DFT results

* cesium hexafluoroantimonate (P3m1): PBE0 formation energy -2.68 eV/atom
* MgEu<sub>2</sub>H<sub>6</sub> (P-3m1): DFT-r2SCAN shear modulus 43 GPa, Young's modulus 101 GPa
* Ni2Al2O5 (C2/m): r2SCAN+U density 4.97 g/cm³, energy above competing phases 77 meV/atom
* IrO2F2 (P21/c): DFT-r2SCAN spin polarisation of a current along its best direction 0.0 %, largest altermagnetic splitting 0.00 eV, mean altermagnetic splitting 0.000 eV, lead of the best altermagnetic order over the best other -1.9 meV per magnetic atom
* LiCoC<sub>2</sub>O<sub>6</sub> (P-31c), no spin: DFT-r2SCAN formation energy -1.55 eV/atom
* zinc tungstate (P2/c): DFT-PBE density 7.61 g/cm³, energy above competing phases -9 meV/atom, cohesive energy 5.59 eV/atom; vs observed: density 7.872 g/cm³ (wolframite, 298 K, X-ray diffraction)
* Cu2SiS3 (Cmc21): DFT-HSE06 volume 17.9 Å³/atom
* thulium oxyselenide (P6<sub>3</sub>/mmc): DFT-r2SCAN formation energy -3.48 eV/atom
* BaAgAs (P-6m2): DFT-HSE06 calculated band gap 0.28 eV
* YGeB (P-6m2): DFT-r2SCAN density 6.03 g/cm³, energy above competing phases 230 meV/atom, cohesive energy 5.28 eV/atom, states at Fermi level 0.17 per eV per atom
* Ca2MgC6 (Cmce): DFT-r2SCAN net magnetic moment 0.00 μB/atom
* ZnBa<sub>2</sub>O<sub>2</sub>Br<sub>2</sub> (I4/mmm): DFT-r2SCAN density 5.68 g/cm³, energy above competing phases 61 meV/atom, cohesive energy 4.34 eV/atom